Computed values

We ran r²SCAN on Sr3Zn2Ga3 (Cmcm) and found that its states at the Fermi level is 0.60 per eV per atom. We ran r²SCAN on CrB-type YbSi (Cmcm) and found that its states at the Fermi level is 0.99 per eV per atom. When Ca2RuB10 (Pbam, #55) is calculated with r²SCAN, the states at the Fermi level is 0.22 per eV per atom. We ran r2SCAN+rVV10 on BiSn4S7 (Cm) and found that its states at the Fermi level is 0.33 per eV per atom. When HfCuAl2 (Cmcm, #63) is calculated with r²SCAN, the states at the Fermi level is 0.64 per eV per atom. We ran r²SCAN on LaYMn2Si2C (Cm, #8) and found that its states at the Fermi level is 0.21 per eV per atom. When ordered Hf0.5Zr1.5Bi (Cmmm, #65) is calculated with r²SCAN, the states at the Fermi level is 0.70 per eV per atom. When Ca2Pt4CuSn3 (P-4m2, #115) is calculated with r²SCAN, the states at the Fermi level is 0.50 per eV per atom.